CdPb2HgSTe3 in Pm by HSE06 (remark: doubtful: the cell and its end members may not have kept one structure) → formation energy referenced to the Pm phases of Cd3HgSTe3 and Pb3HgSTe3 24.80 meV atom⁻¹
Cd2PbHgSTe3 in Pm by r2SCAN (remark: doubtful: the cell and its end members may not have kept one structure) → formation energy referenced to the Pm phases of Cd3HgSTe3 and Pb3HgSTe3 18.82 meV atom⁻¹